formula	space group	case	functional	remark	result
SnZnRhRu	F4̄3m	-	r2SCAN+D3(BJ)	-	density of states within about 0.4 eV of the Fermi level 0.321 states/eV per atom
barium cuprate	P3₁21	neutral V(Cu), 36 atoms/cell	HISS	-	density of states within about 0.4 eV of the Fermi level 0.234 states/eV per atom
NaSO₂(001) surface	P2/c	14.4 Å thin film	GGA-PBEsol	-	mean distance to the nearest neighbour 1.722 Å; distance between the film's outermost nuclei 13.12 Å; shortest distance between two atoms 1.516 Å
Zn₇CdS₅Se₃	P3m1	-	HSE	-	calculated widest gap near the Fermi level 2.401 eV; calculated gap between filled and empty levels 2.401 eV
Mg₃Ge₂	P4₃2₁2	Ga(Ge), 1 out of 16	GGA-PBEsol	-	lattice constant a 5.317 Å; lattice constant c 13.87 Å; mean distance from the doped site to its 10 nearest neighbours 2.904 Å; change in volume per atom -0.027 %
SnCo₂Mn₄Si	P4̄m2	-	GGA-PBEsol	doubtful: the average over energy may be far from the value at the Fermi level itself, and can even change the other way	spin polarisation near the Fermi level 48.27 %
InPS2Se2	P1	Zn substituting for In, 1 in 6	HSE	doubtful: it includes the strain energy of another functional's geometry	substitution energy 1.35 eV
MoCrNa₂O₄	P2/m	W(Mo), 1 out of 4	r²SCAN	doubtful	largest spin moment on one atom 2.582 μB